First-principles data

Zr₆Al₂GaC₃ in C2/m, -1% biaxial strain in the (001) plane / PET-OMAD-S (machine-learned potential) / strain energy 2.746 meV per atom / average in-plane normal stress (+ tensile, − compressive) -2.677 GPa
HfRhNiCu in Pmmm, +1.6% biaxial strain in the (001) plane / PET-OMat-S (machine-learned potential) / strain energy 6.367 meV per atom / average in-plane normal stress (+ tensile, − compressive) 4.296 GPa
NaLiCdO₂ in C2/m, +0.75% biaxial strain in the (001) plane / r²SCAN+D3(BJ) / strain energy 0.592 meV per atom / average in-plane normal stress (+ tensile, − compressive) 0.992 GPa
B₃As₂Sb in I-4m2, +4.5% shear strain between [001] and [110] / PBEsol / strain energy 12.05 meV per atom / shear component of the stress tensor 5.717 GPa
PtCoO₂ delafossite, +4.5% shear strain between [1-100] and [11-20] / PET-OMAD-S (machine-learned potential) / strain energy 7.114 meV per atom / shear component of the stress tensor 4.952 GPa
ZnTiO3 in Cmc21, +3% uniaxial strain along [010], other dimensions held / optB86b-vdW / strain energy 5.445 meV per atom / applied uniaxial stress (σ > 0 for tension) 5.683 GPa
ordered Ge₀.₁₂₅Si₀.₈₇₅ in Pmm2, +1% uniaxial strain along [001] / Tersoff (force field) / strain energy 0.595 meV per atom / applied uniaxial stress (σ > 0 for tension) 0.946 GPa
GeSbSe3 in R-3, +1% uniaxial strain along [1-100], other dimensions held / rVV10 / strain energy 0.618 meV per atom / applied uniaxial stress (σ > 0 for tension) 0.710 GPa